Relaxed structures from a DFT study of Pt on Ga's site in GaP (F-43m)

They can include metastable forms and reference structures, such as a clean host or a free molecule. Learned potentials proposed many of the starting structures, and made any amorphous part.

A periodic cell (Ga107P108Pt, charge -3), relaxed in HSE06:
216
Lattice="0 0 16.3558 0 16.3559 0 -16.3559 0 0" pbc="T T T"
Ga -10.932 0.001 -0.001
Ga -5.424 -0.001 0.001
Pt 0 -0.001 0.001
Ga -8.177 2.721 0
Ga 0.001 5.424 0.001
Ga -10.9 5.456 0.008
Ga -13.635 8.179 0
Ga -2.721 8.177 0
Ga -5.456 10.9 0.008
Ga 0 10.932 -0.001
Ga -8.179 13.635 0
Ga -13.664 2.691 0.064
Ga -2.691 13.664 0.064
P -15.028 1.332 1.328
P -1.332 15.028 1.328
P -9.547 1.363 1.362
P -4.061 1.357 1.359
P -12.252 4.106 1.365
P -6.81 4.087 1.363
P -1.357 4.062 1.359
P -14.993 6.811 1.362
P -9.534 6.822 1.365
P -4.087 6.811 1.363
P -12.27 9.547 1.362
P -6.822 9.534 1.365
P -1.363 9.547 1.362
P -15 12.297 1.356
P -9.547 12.27 1.362
P -4.106 12.252 1.365
P -12.296 15 1.356
P -6.811 14.994 1.362
Ga -8.179 0.001 2.721
Ga -13.669 0.065 2.687
Ga -16.291 2.691 2.692
Ga -10.911 2.731 2.73
Ga -5.429 2.707 2.707
Ga -13.626 5.447 2.73
Ga -8.174 5.448 2.723
Ga -2.706 5.43 2.707
Ga -10.908 8.183 2.722
Ga -5.448 8.175 2.723
Ga 0 8.179 2.721
Ga -13.651 10.928 2.705
Ga -8.183 10.909 2.722
Ga -2.731 10.911 2.73
Ga -5.447 13.626 2.73
Ga -10.928 13.651 2.705
Ga -0.065 13.669 2.687
Ga -2.691 16.292 2.692
P -12.254 1.365 4.102
P -6.811 1.363 4.087
P -1.358 1.358 4.061
P -14.991 4.106 4.104
P -9.536 4.092 4.091
P -4.083 4.084 4.084
P -12.264 6.821 4.091
P -6.813 6.813 4.089
P -1.363 6.812 4.087
P -14.994 9.547 4.086
P -9.543 9.544 4.089
P -4.092 9.536 4.091
P -12.274 12.274 4.082
P -6.821 12.265 4.091
P -1.365 12.254 4.102
P -15 15 4.059
P -9.547 14.994 4.086
P -4.106 14.991 4.104
Ga 0 0.001 5.424
Ga -13.625 2.731 5.445
Ga -8.174 2.724 5.448
Ga -2.707 2.707 5.43
Ga -5.444 5.445 5.445
Ga -13.633 8.183 5.447
Ga -8.178 8.178 5.449
Ga -2.724 8.175 5.448
Ga -10.912 10.913 5.443
Ga -8.183 13.634 5.447
Ga -2.731 13.626 5.445
Ga -13.651 13.651 5.428
Ga -10.902 0.012 5.454
Ga -16.347 5.456 5.456
Ga -10.905 5.452 5.451
Ga -5.451 10.905 5.451
Ga -0.012 10.902 5.454
Ga -5.456 16.348 5.456
P -14.994 1.363 6.809
P -9.535 1.365 6.821
P -4.087 1.363 6.812
P -12.264 4.092 6.82
P -6.813 4.089 6.814
P -1.363 4.087 6.812
P -14.991 6.822 6.821
P -9.54 6.816 6.816
P -4.089 6.813 6.814
P -12.267 9.544 6.812
P -6.816 9.54 6.816
P -1.365 9.535 6.821
P -14.994 12.27 6.809
P -9.543 12.267 6.812
P -4.092 12.264 6.82
P -12.27 14.994 6.809
P -6.822 14.991 6.821
P -1.363 14.994 6.809
Ga -13.635 0.001 8.177
Ga -8.178 0.002 8.178
Ga -2.721 0 8.179
Ga -10.907 2.724 8.181
Ga -5.447 2.723 8.176
Ga 0.001 2.721 8.179
Ga -13.632 5.449 8.181
Ga -8.178 5.449 8.178
Ga -2.723 5.448 8.176
Ga -10.907 8.178 8.177
Ga -5.449 8.178 8.178
Ga -0.002 8.178 8.178
Ga -13.633 10.909 8.173
Ga -8.178 10.907 8.177
Ga -2.724 10.908 8.181
Ga -10.908 13.634 8.173
Ga -5.448 13.633 8.181
Ga 0 13.635 8.177
P -12.269 1.363 9.544
P -6.82 1.365 9.536
P -1.362 1.362 9.547
P -14.993 4.087 9.545
P -9.542 4.089 9.543
P -4.09 4.09 9.538
P -12.266 6.813 9.542
P -6.815 6.815 9.541
P -1.365 6.82 9.536
P -14.991 9.534 9.534
P -9.54 9.54 9.54
P -4.089 9.542 9.543
P -12.264 12.265 9.534
P -6.813 12.267 9.543
P -1.363 12.269 9.544
P -14.993 14.994 9.545
P -9.534 14.991 9.534
P -4.087 14.993 9.545
Ga -5.454 0.01 10.902
Ga 0.001 -0.001 10.932
Ga -13.649 2.707 10.926
Ga -8.18 2.723 10.908
Ga -2.728 2.728 10.913
Ga -10.911 5.445 10.911
Ga -5.45 5.45 10.906
Ga -0.01 5.454 10.902
Ga -13.632 8.175 10.907
Ga -8.178 8.178 10.906
Ga -2.723 8.18 10.908
Ga -16.347 10.9 10.9
Ga -10.905 10.905 10.904
Ga -5.444 10.911 10.911
Ga -13.626 13.626 10.908
Ga -8.174 13.633 10.907
Ga -2.706 13.649 10.926
Ga -10.9 16.348 10.9
P -14.991 12.252 12.25
P -12.252 14.991 12.25
P -14.997 1.357 12.294
P -9.544 1.363 12.269
P -4.1 1.361 12.255
P -12.272 4.084 12.272
P -6.818 4.09 12.266
P -1.361 4.101 12.255
P -14.993 6.811 12.269
P -9.542 6.813 12.267
P -4.09 6.818 12.266
P -12.264 9.536 12.264
P -6.813 9.542 12.267
P -1.363 9.544 12.269
P -9.536 12.265 12.264
P -4.083 12.272 12.272
P -6.81 14.993 12.269
P -1.357 14.997 12.294
Ga -8.177 0 13.635
Ga -10.926 2.707 13.649
Ga -5.442 2.728 13.628
Ga -13.649 5.43 13.649
Ga -8.18 5.448 13.632
Ga -2.728 5.442 13.628
Ga -10.907 8.175 13.632
Ga -5.447 8.18 13.632
Ga 0.001 8.177 13.635
Ga -13.625 10.911 13.625
Ga -8.174 10.908 13.632
Ga -2.707 10.926 13.649
Ga -10.911 13.626 13.625
Ga -5.429 13.649 13.649
Ga -2.687 0.062 13.669
Ga -0.062 2.687 13.669
Ga -16.291 13.664 13.664
Ga -13.664 16.292 13.664
P -1.324 1.325 15.031
P -12.294 1.358 14.998
P -6.809 1.362 14.994
P -14.997 4.062 14.999
P -9.544 4.087 14.993
P -4.101 4.101 14.995
P -12.269 6.812 14.993
P -6.82 6.82 14.991
P -1.362 6.809 14.994
P -14.994 9.547 14.993
P -9.535 9.535 14.99
P -4.087 9.544 14.993
P -12.254 12.254 14.99
P -6.811 12.269 14.993
P -1.358 12.295 14.998
P -15.028 15.028 15.024
P -9.547 14.994 14.993
P -4.061 14.997 14.999
Ga -2.687 2.687 16.294
Ga -5.454 5.454 16.346
Ga -10.902 10.902 16.344
Ga -13.669 13.669 16.291
Ga -8.178 8.178 16.353

A periodic cell (Ga107P108Pt, charge -2, net moment 1 μB), relaxed in HSE06:
216
Lattice="0 0 16.3558 0 16.3559 0 -16.3559 0 0" pbc="T T T"
Ga -8.181 2.72 0.002
Ga -10.91 5.445 0.01
Ga -0.005 5.432 0.005
Ga -13.634 8.175 0.002
Ga -8.176 8.18 0.001
Ga -2.724 8.176 0.001
Ga -5.44 10.916 0.004
Ga -8.179 13.634 0
Ga -2.664 13.685 0.021
Ga -10.929 16.351 0.005
Ga -13.684 2.678 0.061
P -1.262 15.073 1.284
P -15.034 1.335 1.412
P -9.549 1.361 1.364
P -4.072 1.367 1.356
P -12.272 4.086 1.367
P -6.815 4.088 1.364
P -1.362 4.07 1.364
P -14.994 6.81 1.364
P -9.539 6.816 1.364
P -4.09 6.813 1.364
P -12.266 9.54 1.364
P -6.811 9.546 1.361
P -1.362 9.544 1.361
P -14.988 12.275 1.359
P -9.544 12.269 1.363
P -4.071 12.285 1.351
P -12.294 14.994 1.362
P -6.811 14.996 1.36
Ga -13.642 0.045 2.724
Ga -8.179 0 2.722
Ga -16.312 2.728 2.732
Ga -10.91 2.727 2.733
Ga -5.439 2.714 2.715
Ga -13.628 5.449 2.733
Ga -2.715 5.438 2.714
Ga -8.176 5.45 2.726
Ga -10.903 8.18 2.726
Ga -5.447 8.181 2.723
Ga -0.001 8.177 2.723
Ga -13.639 10.912 2.717
Ga -8.175 10.911 2.723
Ga -2.722 10.918 2.722
Ga -10.922 13.644 2.712
Ga -5.436 13.636 2.72
Ga -0.02 13.675 2.681
Ga -2.664 16.335 2.671
P -12.247 1.366 4.114
P -6.814 1.363 4.087
P -1.357 1.37 4.081
P -14.988 4.116 4.119
P -9.538 4.091 4.092
P -4.087 4.087 4.087
P -12.263 6.819 4.093
P -6.813 6.818 4.088
P -1.365 6.814 4.089
P -14.993 9.541 4.089
P -9.538 9.545 4.088
P -4.086 9.547 4.085
P -12.27 12.269 4.087
P -6.808 12.272 4.084
P -1.353 12.278 4.078
P -14.988 14.997 4.081
P -9.544 14.992 4.087
P -4.071 15.005 4.071
Ga -16.354 0.002 5.437
Ga -2.718 2.716 5.444
Ga -5.448 5.45 5.447
Ga -2.725 8.181 5.446
Ga -10.906 10.909 5.447
Ga -5.449 10.908 5.448
Ga -0.004 10.913 5.443
Ga -13.639 13.639 5.444
Ga -8.175 13.633 5.444
Ga -2.722 13.634 5.438
Ga -5.44 16.352 5.44
Ga -10.896 0.005 5.462
Ga -13.625 2.73 5.455
Ga -8.176 2.724 5.452
Ga -16.353 5.463 5.465
Ga -10.905 5.45 5.455
Ga -13.631 8.179 5.453
Ga -8.177 8.179 5.45
P -14.993 1.363 6.816
P -9.535 1.365 6.825
P -4.09 1.363 6.815
P -12.264 4.091 6.825
P -6.815 4.091 6.814
P -1.365 4.089 6.817
P -14.991 6.822 6.827
P -9.54 6.816 6.816
P -4.089 6.818 6.812
P -12.264 9.542 6.814
P -6.813 9.543 6.813
P -1.363 9.544 6.811
P -14.993 12.267 6.815
P -9.537 12.268 6.811
P -4.086 12.271 6.809
P -12.266 14.992 6.816
P -6.811 14.995 6.809
P -1.362 14.995 6.812
Ga -8.176 -0.001 8.176
Ga -2.724 -0.001 8.179
Ga -10.909 2.722 8.187
Ga -5.454 2.724 8.177
Ga -0.002 2.722 8.182
Ga -13.634 5.446 8.187
Ga -8.18 5.449 8.18
Ga -2.728 5.451 8.177
Ga -10.906 8.176 8.18
Ga -5.451 8.179 8.177
Ga -0.004 8.18 8.175
Ga -13.631 10.903 8.177
Ga -8.177 10.906 8.177
Ga -2.725 10.909 8.175
Ga -10.903 13.63 8.176
Ga -5.447 13.632 8.174
Ga -0.001 13.632 8.179
Ga -13.634 16.354 8.181
P -6.827 1.365 9.536
P -1.365 1.361 9.547
P -9.545 4.088 9.546
P -4.094 4.091 9.538
P -12.267 6.811 9.545
P -6.816 6.816 9.54
P -1.366 6.819 9.537
P -14.991 9.529 9.534
P -9.54 9.54 9.54
P -4.089 9.544 9.538
P -12.263 12.263 9.537
P -6.813 12.268 9.538
P -1.365 12.267 9.542
P -14.994 14.991 9.546
P -9.539 14.992 9.54
P -4.09 14.992 9.542
P -12.273 1.36 9.55
P -14.995 4.083 9.55
Ga -5.463 0.005 10.896
Ga -13.651 2.705 10.93
Ga -8.188 2.721 10.911
Ga -2.733 2.728 10.908
Ga -10.913 5.442 10.914
Ga -5.456 5.45 10.906
Ga -0.011 5.45 10.906
Ga -13.634 8.169 10.909
Ga -8.18 8.176 10.906
Ga -2.728 8.179 10.905
Ga -16.353 10.89 10.893
Ga -10.905 10.901 10.905
Ga -5.448 10.909 10.906
Ga -13.628 13.623 10.907
Ga -8.176 13.63 10.906
Ga -2.715 13.642 10.918
Ga -10.91 16.346 10.911
Ga -0.005 16.351 10.924
P -4.114 1.365 12.245
P -14.988 12.237 12.24
P -15.008 1.351 12.297
P -9.552 1.36 12.275
P -12.276 4.08 12.276
P -6.824 4.089 12.266
P -1.368 4.093 12.263
P -14.995 6.806 12.273
P -9.545 6.81 12.268
P -4.094 6.818 12.264
P -12.264 9.531 12.265
P -6.815 9.542 12.265
P -1.365 9.539 12.267
P -9.538 12.264 12.264
P -4.087 12.269 12.269
P -12.271 14.989 12.27
P -6.815 14.992 12.268
P -1.362 14.992 12.285
Ga -2.717 0.048 13.636
Ga -5.452 2.729 13.627
Ga -8.188 5.445 13.635
Ga -2.733 5.447 13.628
Ga -10.909 8.169 13.634
Ga -5.454 8.178 13.632
Ga -0.002 8.174 13.634
Ga -13.625 10.901 13.626
Ga -8.176 10.904 13.632
Ga -2.718 10.912 13.64
Ga -16.312 13.624 13.628
Ga -10.91 13.623 13.629
Ga -5.439 13.641 13.642
Ga -8.181 16.354 13.636
Ga -10.934 2.703 13.653
Ga -0.06 2.689 13.667
Ga -13.651 5.426 13.651
Ga -13.684 16.295 13.677
P -12.305 1.348 15.008
P -1.396 1.344 15.012
P -6.814 1.362 14.994
P -15.008 4.059 15.005
P -9.552 4.081 14.996
P -4.114 4.111 14.991
P -12.273 6.806 14.995
P -6.826 6.82 14.991
P -1.365 6.809 14.995
P -14.993 9.54 14.993
P -9.535 9.531 14.991
P -4.09 9.541 14.993
P -12.247 12.242 14.99
P -6.814 12.269 14.993
P -1.357 12.275 14.985
P -15.033 14.944 15.02
P -9.549 14.992 14.995
P -4.072 15 14.988
Pt -16.294 0.062 16.294
Ga -2.717 2.72 16.308
Ga -13.643 13.632 16.311
Ga -5.431 0.002 16.354
Ga -5.463 5.46 16.351
Ga -16.354 10.919 16.354
Ga -10.896 10.894 16.35

A periodic cell (Ga107P108Pt, charge -1), relaxed in HSE06:
216
Lattice="0 0 16.3558 0 16.3559 0 -16.3559 0 0" pbc="T T T"
Ga -10.955 -0.001 0.001
Ga -5.4 0 0
Ga -13.74 2.694 0.035
Ga -8.178 2.71 0
Ga -10.918 5.432 0.006
Ga -0.001 5.46 0
Ga -13.623 8.178 0
Ga -8.178 8.178 -0.001
Ga -2.732 8.178 0
Ga -5.437 10.925 0.005
Ga 0.001 10.895 0
Ga -8.178 13.646 0
Ga -2.613 13.663 0.03
P -4.008 1.349 1.346
P -12.348 15.007 1.348
P -15.166 1.401 1.418
P -9.56 1.355 1.355
P -12.301 4.069 1.358
P -6.801 4.068 1.359
P -1.359 4.112 1.377
P -14.988 6.821 1.365
P -9.538 6.801 1.359
P -4.101 6.819 1.362
P -12.254 9.536 1.362
P -1.367 9.535 1.364
P -6.817 9.555 1.359
P -14.995 12.241 1.378
P -9.555 12.288 1.359
P -4.053 12.289 1.356
P -6.796 15.002 1.354
P -1.173 14.952 1.404
Ga -13.732 0.035 2.703
Ga -8.178 0 2.71
Ga -10.924 2.719 2.72
Ga -5.406 2.701 2.701
Ga -8.17 5.435 2.718
Ga -13.625 5.458 2.73
Ga -2.733 5.461 2.722
Ga -10.89 8.175 2.723
Ga -5.464 8.181 2.722
Ga 0 8.178 2.728
Ga -13.621 10.893 2.724
Ga -8.184 10.922 2.718
Ga -2.729 10.899 2.729
Ga -5.43 13.638 2.718
Ga -10.949 13.655 2.701
Ga -2.614 16.326 2.693
Ga -0.003 2.804 2.802
Ga -16.345 13.554 2.802
P -12.294 1.357 4.075
P -6.8 1.359 4.068
P -1.356 1.38 4.113
P -14.978 4.141 4.14
P -9.544 4.079 4.079
P -4.087 4.087 4.087
P -12.254 6.819 4.088
P -6.821 6.81 4.085
P -1.367 6.82 4.093
P -14.988 9.535 4.093
P -9.534 9.547 4.085
P -4.1 9.539 4.087
P -1.376 12.219 4.137
P -12.268 12.269 4.087
P -6.81 12.279 4.077
P -14.995 14.978 4.115
P -9.555 14.997 4.068
P -4.053 15 4.067
Ga -10.914 0.006 5.436
Ga -8.17 2.718 5.435
Ga -10.897 5.447 5.448
Ga -5.455 5.447 5.446
Ga -8.178 8.178 5.449
Ga -10.9 10.909 5.446
Ga -5.458 10.909 5.447
Ga -8.184 13.638 5.434
Ga -5.437 16.351 5.431
Ga 0.001 0 5.461
Ga -13.625 2.73 5.458
Ga -2.733 2.724 5.461
Ga -0.005 5.478 5.478
Ga -13.623 8.176 5.452
Ga -2.733 8.18 5.45
Ga -16.351 10.88 5.476
Ga -13.621 13.632 5.463
Ga -2.729 13.627 5.457
P -14.988 1.365 6.821
P -9.537 1.36 6.803
P -4.101 1.362 6.819
P -12.255 4.089 6.819
P -6.821 4.086 6.809
P -1.367 4.093 6.82
P -14.985 6.827 6.827
P -9.539 6.814 6.814
P -4.095 6.813 6.812
P -12.26 9.543 6.813
P -6.816 9.542 6.814
P -1.37 9.531 6.825
P -14.988 12.263 6.821
P -9.534 12.271 6.809
P -4.1 12.269 6.817
P -12.254 14.994 6.819
P -6.817 14.997 6.801
P -1.367 14.992 6.821
Ga -13.623 0 8.178
Ga -8.178 0.001 8.177
Ga -2.732 0 8.178
Ga -10.892 2.722 8.176
Ga -5.465 2.723 8.18
Ga 0 2.728 8.178
Ga -8.178 5.449 8.178
Ga -13.623 5.451 8.178
Ga -2.733 5.452 8.179
Ga -10.902 8.178 8.178
Ga -5.454 8.178 8.177
Ga -0.001 8.179 8.177
Ga -13.623 10.904 8.179
Ga -8.178 10.907 8.178
Ga -2.733 10.906 8.176
Ga -10.89 13.633 8.181
Ga -5.464 13.634 8.175
Ga 0 13.628 8.178
P -12.256 1.362 9.539
P -1.368 1.365 9.535
P -14.989 4.093 9.537
P -9.536 4.086 9.546
P -4.101 4.089 9.537
P -12.261 6.813 9.543
P -6.817 6.815 9.541
P -1.371 6.828 9.528
P -14.985 9.529 9.529
P -9.539 9.542 9.541
P -4.095 9.544 9.542
P -12.254 12.268 9.537
P -6.821 12.271 9.546
P -1.367 12.263 9.536
P -14.988 14.991 9.535
P -4.101 14.994 9.537
P -6.82 1.36 9.553
P -9.538 14.997 9.555
Ga -5.442 0.007 10.92
Ga -0.001 0 10.896
Ga -13.625 2.722 10.897
Ga -8.187 2.718 10.921
Ga -2.732 2.731 10.898
Ga -10.902 5.446 10.91
Ga -5.46 5.448 10.908
Ga -16.353 5.478 10.878
Ga -13.623 8.178 10.905
Ga -8.178 8.178 10.906
Ga -2.733 8.177 10.904
Ga -10.897 10.908 10.908
Ga -5.455 10.91 10.909
Ga -0.005 10.878 10.878
Ga -13.625 13.626 10.898
Ga -8.17 13.638 10.921
Ga -2.733 13.634 10.895
Ga -10.918 16.35 10.924
P -15.002 1.377 12.247
P -1.378 4.141 12.215
P -14.978 12.216 12.215
P -1.359 14.979 12.244
P -9.556 1.359 12.288
P -4.063 1.358 12.279
P -12.27 4.086 12.27
P -6.813 4.079 12.277
P -14.989 6.819 12.263
P -9.536 6.81 12.27
P -4.101 6.819 12.267
P -12.255 9.537 12.267
P -6.821 9.547 12.27
P -1.367 9.535 12.262
P -9.544 12.277 12.277
P -4.087 12.269 12.268
P -12.301 14.998 12.287
P -6.801 14.997 12.287
Ga -8.178 0 13.646
Ga -5.432 2.721 13.635
Ga -0.004 2.8 13.556
Ga -8.187 5.435 13.638
Ga -13.625 5.459 13.634
Ga -2.732 5.458 13.625
Ga -10.892 8.18 13.633
Ga -5.465 8.175 13.633
Ga 0 8.178 13.628
Ga -13.625 10.898 13.626
Ga -8.17 10.921 13.638
Ga -2.733 10.894 13.632
Ga -10.924 13.636 13.637
Ga -0.003 13.554 13.552
Ga -2.626 0.039 13.652
Ga -10.951 2.7 13.656
Ga -5.406 13.655 13.655
Ga -13.74 16.321 13.662
P -1.207 1.411 14.944
P -12.348 1.346 15.01
P -6.796 1.355 15.001
P -15.002 4.109 14.979
P -9.556 4.068 14.997
P -4.063 4.077 14.997
P -12.256 6.817 14.994
P -6.82 6.803 14.996
P -1.368 6.821 14.991
P -14.988 9.535 14.991
P -4.101 9.537 14.994
P -9.537 9.553 14.996
P -1.356 12.243 14.976
P -12.294 12.281 14.998
P -6.8 12.288 14.996
P -15.166 14.938 14.955
P -9.56 15.001 15.001
P -4.008 15.01 15.007
Ga -2.626 2.704 16.317
Ga -5.442 5.436 16.349
Ga -10.914 10.92 16.349
Ga -13.732 13.653 16.321
Pt 0.001 0.004 16.352

A periodic cell (Ga107P108Pt, net moment 3 μB), relaxed in HSE06:
216
Lattice="0 0 16.3558 0 16.3559 0 -16.3559 0 0" pbc="T T T"
Ga -10.905 0 0
Ga -5.451 0 0
Ga -13.634 2.722 -0.001
Ga -8.178 2.725 0
Ga -2.719 2.719 0.001
Ga -10.904 5.451 -0.001
Ga -5.45 5.45 0
Ga 0 5.451 0
Ga -13.63 8.178 0
Ga -8.177 8.177 -0.001
Ga -2.725 8.178 0
Ga -10.904 10.905 0
Ga -5.451 10.904 -0.001
Ga 0 10.905 0
Ga -13.635 13.635 -0.001
Ga -8.178 13.63 0
Ga -2.722 13.634 -0.001
Pt -16.351 16.351 0.005
P -15.005 1.354 1.351
P -9.541 1.363 1.363
P -4.087 1.362 1.362
P -12.267 4.089 1.365
P -6.814 4.088 1.363
P -1.362 4.087 1.362
P -14.993 6.815 1.363
P -9.541 6.815 1.363
P -4.088 6.814 1.363
P -12.268 9.542 1.363
P -6.815 9.541 1.363
P -1.363 9.541 1.363
P -14.994 12.27 1.361
P -9.542 12.268 1.363
P -4.089 12.267 1.365
P -12.27 14.994 1.361
P -6.815 14.993 1.363
P -1.354 15.005 1.351
Ga -13.635 0.001 2.721
Ga -8.178 0 2.726
Ga -2.722 0.001 2.722
Ga -10.904 2.726 2.726
Ga -5.451 2.725 2.725
Ga -0.001 2.722 2.722
Ga -13.63 5.453 2.726
Ga -8.177 5.452 2.726
Ga -2.725 5.451 2.725
Ga -10.904 8.179 2.725
Ga -5.452 8.177 2.726
Ga 0 8.178 2.726
Ga -13.631 10.906 2.725
Ga -8.179 10.904 2.726
Ga -2.726 10.904 2.726
Ga -10.906 13.631 2.725
Ga -5.453 13.63 2.726
Ga -0.001 13.635 2.721
P -12.268 1.364 4.088
P -6.815 1.363 4.088
P -1.362 1.362 4.087
P -14.991 4.089 4.088
P -9.541 4.089 4.089
P -4.088 4.088 4.088
P -12.267 6.815 4.089
P -6.815 6.815 4.089
P -1.363 6.815 4.088
P -14.993 9.542 4.088
P -9.541 9.541 4.089
P -4.089 9.541 4.089
P -12.268 12.268 4.088
P -6.815 12.267 4.089
P -1.364 12.268 4.088
P -14.994 14.994 4.086
P -9.542 14.993 4.088
P -4.089 14.991 4.088
Ga -13.631 13.631 5.45
Ga -10.904 0 5.451
Ga -5.451 0.001 5.451
Ga 0 0 5.451
Ga -13.63 2.726 5.452
Ga -8.178 2.726 5.452
Ga -2.725 2.725 5.451
Ga -10.904 5.452 5.452
Ga -5.451 5.451 5.452
Ga -0.001 5.451 5.451
Ga -13.63 8.179 5.451
Ga -8.178 8.178 5.452
Ga -2.726 8.178 5.452
Ga -10.905 10.905 5.451
Ga -5.452 10.904 5.452
Ga 0 10.905 5.451
Ga -8.179 13.63 5.451
Ga -2.726 13.63 5.452
P -14.993 1.363 6.814
P -9.541 1.363 6.815
P -4.088 1.363 6.815
P -12.267 4.089 6.815
P -6.815 4.089 6.815
P -1.363 4.088 6.815
P -14.993 6.815 6.814
P -9.541 6.815 6.815
P -4.089 6.815 6.815
P -12.267 9.541 6.815
P -6.815 9.541 6.815
P -1.363 9.541 6.815
P -14.993 12.268 6.814
P -9.541 12.267 6.815
P -4.089 12.267 6.815
P -12.268 14.993 6.814
P -6.815 14.993 6.815
P -1.363 14.993 6.814
Ga -13.63 0 8.178
Ga -8.177 0.001 8.178
Ga -2.725 0 8.178
Ga -10.904 2.726 8.178
Ga -5.451 2.726 8.178
Ga 0 2.725 8.178
Ga -13.63 5.452 8.178
Ga -8.178 5.452 8.178
Ga -2.726 5.451 8.178
Ga -10.904 8.178 8.178
Ga -5.452 8.178 8.178
Ga -0.001 8.177 8.178
Ga -13.63 10.905 8.177
Ga -8.178 10.904 8.178
Ga -2.726 10.904 8.178
Ga -10.904 13.63 8.177
Ga -5.452 13.63 8.178
Ga 0 13.63 8.178
P -12.267 1.363 9.541
P -6.814 1.363 9.542
P -1.363 1.363 9.541
P -14.993 4.088 9.541
P -9.541 4.089 9.541
P -4.088 4.088 9.541
P -12.267 6.815 9.541
P -6.815 6.815 9.541
P -1.363 6.814 9.542
P -14.993 9.541 9.541
P -9.541 9.541 9.541
P -4.089 9.541 9.541
P -12.267 12.267 9.54
P -6.815 12.267 9.541
P -1.363 12.268 9.541
P -14.993 14.993 9.541
P -9.541 14.993 9.541
P -4.088 14.993 9.541
Ga -10.904 0.001 10.904
Ga -5.45 0 10.906
Ga 0 0 10.905
Ga -13.631 2.726 10.905
Ga -8.177 2.726 10.904
Ga -2.725 2.725 10.905
Ga -10.904 5.452 10.904
Ga -5.451 5.451 10.904
Ga 0 5.45 10.905
Ga -13.63 8.177 10.904
Ga -8.178 8.178 10.904
Ga -2.726 8.178 10.904
Ga -10.904 10.904 10.904
Ga -5.451 10.904 10.904
Ga -0.001 10.904 10.904
Ga -13.63 13.63 10.903
Ga -8.177 13.63 10.904
Ga -2.725 13.631 10.905
P -14.994 1.362 12.268
P -9.541 1.363 12.267
P -4.086 1.363 12.269
P -12.267 4.089 12.267
P -6.814 4.088 12.267
P -1.363 4.086 12.269
P -14.993 6.815 12.267
P -9.541 6.815 12.267
P -4.088 6.814 12.267
P -12.267 9.541 12.267
P -6.815 9.541 12.267
P -1.363 9.541 12.267
P -14.991 12.267 12.267
P -9.541 12.267 12.267
P -4.088 12.267 12.267
P -12.267 14.991 12.267
P -6.814 14.993 12.267
P -1.362 14.994 12.268
Ga -13.634 0.001 13.633
Ga -8.178 0 13.63
Ga -2.719 -0.001 13.637
Ga -10.905 2.725 13.63
Ga -5.451 2.725 13.63
Ga 0.001 2.719 13.636
Ga -13.631 5.451 13.63
Ga -8.177 5.451 13.63
Ga -2.725 5.451 13.63
Ga -10.904 8.178 13.63
Ga -5.451 8.178 13.63
Ga 0 8.178 13.63
Ga -13.63 10.904 13.63
Ga -8.178 10.904 13.63
Ga -2.725 10.905 13.63
Ga -10.904 13.63 13.63
Ga -5.451 13.631 13.63
Ga -0.001 13.634 13.633
P -1.345 1.345 15.011
P -12.269 1.362 14.994
P -6.815 1.363 14.993
P -14.994 4.088 14.994
P -9.541 4.088 14.993
P -4.086 4.086 14.992
P -12.267 6.815 14.993
P -6.814 6.814 14.993
P -1.363 6.815 14.993
P -14.993 9.541 14.993
P -9.541 9.541 14.993
P -4.088 9.541 14.993
P -12.268 12.268 14.991
P -6.815 12.267 14.993
P -1.362 12.269 14.994
P -15.005 15.005 15.002
P -9.541 14.993 14.993
P -4.087 14.994 14.994
